First-principles data

Hf2Ir [Fd-3m] by r2SCAN -> elastic constant C11 246 GPa, elastic constant C12 127 GPa, elastic constant C44 48.7 GPa
Sr3Ca3Ru4O14 [P1] by r2SCAN -> elastic constant C11 223 GPa, elastic constant C12 141 GPa, elastic constant C13 104 GPa, elastic constant C22 226 GPa, elastic constant C23 129 GPa, elastic constant C33 259 GPa
orthorhombic UB2C by r2SCAN -> elastic constant C44 116 GPa, elastic constant C55 181 GPa, elastic constant C66 145 GPa
CsCeMnO3 [Cmcm] by r2SCAN+U -> elastic constant C44 2.1 GPa, elastic constant C55 48.7 GPa, elastic constant C66 11.4 GPa
Cr2OSe [P2_1/m] by r2SCAN -> elastic constant C11 181 GPa, elastic constant C12 46.0 GPa, elastic constant C13 78.7 GPa, elastic constant C22 121 GPa, elastic constant C23 63.0 GPa, elastic constant C33 185 GPa
La5Y3O12 [I2_12_12_1] by r2SCAN -> elastic constant C44 53.2 GPa, elastic constant C55 53.6 GPa, elastic constant C66 54.5 GPa
ScSbTe [I4/mmm] by r2SCAN+rVV10 -> elastic constant C11 126 GPa, elastic constant C12 75.1 GPa, elastic constant C13 26.3 GPa, elastic constant C33 130 GPa, elastic constant C44 23.9 GPa, elastic constant C66 69.1 GPa
C4H4Mn3O10P2 [P-1] by r2SCAN+U+rVV10 -> elastic constant C11 112 GPa, elastic constant C12 34.4 GPa, elastic constant C13 54.6 GPa, elastic constant C22 55.3 GPa, elastic constant C23 33.6 GPa, elastic constant C33 103 GPa
NaGaTe2 [I4/mcm] by r2SCAN+rVV10 -> elastic constant C11 32.5 GPa, elastic constant C12 29.2 GPa, elastic constant C13 10.3 GPa, elastic constant C33 80.8 GPa, elastic constant C44 12.9 GPa, elastic constant C66 17.0 GPa
SrMg2BiSb [P3m1] by r2SCAN+rVV10 -> elastic constant C11 79.8 GPa, elastic constant C12 24.7 GPa, elastic constant C13 21.3 GPa, elastic constant C33 70.7 GPa, elastic constant C44 30.0 GPa, elastic constant C14 5.8 GPa
C26H30Cl2F2N4O2Pd [P-1] by r2SCAN+rVV10 -> elastic constant C24 -6.7 GPa, elastic constant C25 -1.6 GPa, elastic constant C26 4.7 GPa, elastic constant C34 0.4 GPa, elastic constant C35 -1.2 GPa, elastic constant C36 0.5 GPa
Y3BiO6 [R-3] by r2SCAN -> elastic constant C15 1.9 GPa
ZnNi2O4 [I41/a] by r2SCAN+U -> elastic constant C16 -2.6 GPa
Rh4Sn3Sb [Pm] by r2SCAN -> elastic constant C46 -0.4 GPa
C18H20MnN4O6S2 [P-1] by r2SCAN+rVV10 -> elastic constant C44 22.2 GPa, elastic constant C55 10.1 GPa, elastic constant C66 13.5 GPa, elastic constant C14 7.2 GPa, elastic constant C15 -8.2 GPa, elastic constant C16 -3.9 GPa
LaCo4Ge4 [I4/m] by r2SCAN -> elastic constant C11 181 GPa, elastic constant C12 126 GPa, elastic constant C13 52.3 GPa, elastic constant C33 207 GPa, elastic constant C44 47.3 GPa, elastic constant C66 79.4 GPa
KMoO(PO4)Cl [P4/nmm] by r2SCAN+U (remark: elastically unstable) -> elastic constant C11 211 GPa, elastic constant C12 23.7 GPa, elastic constant C13 13.3 GPa, elastic constant C33 53.4 GPa, elastic constant C44 -1.1 GPa, elastic constant C66 24.2 GPa
LaScZrIr2 [I-4m2] by r2SCAN -> elastic constant C11 131 GPa, elastic constant C12 123 GPa, elastic constant C13 102 GPa, elastic constant C33 174 GPa, elastic constant C44 -0.3 GPa, elastic constant C66 32.0 GPa
Pd8Ga [I4/mmm] by r2SCAN -> elastic constant C11 264 GPa, elastic constant C12 117 GPa, elastic constant C13 169 GPa, elastic constant C33 213 GPa, elastic constant C44 71.3 GPa, elastic constant C66 18.9 GPa
MnPd2 [Pnma] by r2SCAN -> elastic constant C44 83.3 GPa, elastic constant C55 34.0 GPa, elastic constant C66 83.7 GPa
KNdSiS4 [P2_1] by r2SCAN+rVV10 -> elastic constant C44 11.2 GPa, elastic constant C55 15.7 GPa, elastic constant C66 16.2 GPa, elastic constant C15 -11.2 GPa, elastic constant C25 0.7 GPa, elastic constant C35 0.3 GPa
SrRhSb [P21/c] by r2SCAN+rVV10 -> elastic constant C44 30.2 GPa, elastic constant C55 20.1 GPa, elastic constant C66 26.3 GPa, elastic constant C15 -2.1 GPa, elastic constant C25 -1.6 GPa, elastic constant C35 -6.7 GPa
La2CoO5 [P1] by r2SCAN+U -> elastic constant C24 0.1 GPa, elastic constant C25 -0.6 GPa, elastic constant C26 -1.9 GPa, elastic constant C34 -0.1 GPa, elastic constant C35 -2.8 GPa, elastic constant C36 -0.6 GPa
Pd5Pt2Ag2 [P-1] by r2SCAN -> elastic constant C24 0.3 GPa, elastic constant C25 -19.8 GPa, elastic constant C26 0.7 GPa, elastic constant C34 -0.9 GPa, elastic constant C35 -2.5 GPa, elastic constant C36 1.8 GPa